First-principles data

r2SCAN+rVV10 gives a surface Ga atom (bonded to 5 O; 4.4 Å below the adsorbate-free surface's top heavy atom) beside reacted SiH2I2 (split into SiH2 (on O), I (on Zn) and I (on In)) on amorphous InGaZnO4 with 6.9 OH per nm² (coverage 0.86 per nm²) (remark: one small patch, and a learned potential made the glass; the surface is metastable, as it has a lower form; other products may be lower) a shortest bond length Ga-O of 1.86 Å and a longest bond length Ga-O of 1.99 Å.